compound & symmetry & system & method & result \\
\hline
InAl2P2As & P3m1 & +4.5% biaxial strain in the (10-10) plane & GFN1-xTB (tight binding) & energy relative to the unstrained cell 32.08 meV/atom; mean in-plane stress, positive in tension 4.780 GPa \\
Ti3Mo4 & R3m & - & DFT (PBEsol) & density of states within about 0.2 eV of the Fermi level 1.024 states/eV per atom; shear modulus (Hill average) 63.83 GPa; Young's modulus (Hill average) 172.9 GPa; elastic constant C11 282.7 GPa; elastic constant C12 162.6 GPa; elastic constant C13 149.0 GPa \\
Na$_{3}$Li$_{3}$TePo$_{2}$ & Imm2, #44 & - & r2SCAN meta-GGA & mean distance from Li to its 4 nearest neighbours 3.062 Å \\
Na$_{2}$BeGeSe$_{3}$S & P1, #1 & - & HSE06 hybrid DFT & calculated band gap 3.18 eV \\